Calculated properties

r2SCAN predicts that Al substituting for Si at the coincidence interface of C54 TiSi2(001) with bcc Ta(110) (1.18 nm² of interface per impurity atom, 6:15 surface cell coincidence, in-plane misorientation 10.7°, Ta slab strained by 1.6% and 0.2%, a axis shortest and c axis longest) (remark: not checked against measurements; an idealized interface, with no sites tried inside the Ta) has a ΔE_seg for the lowest-energy segregation site, bulk TiSi2 substitutional reference (negative = attractive) of -0.68 eV.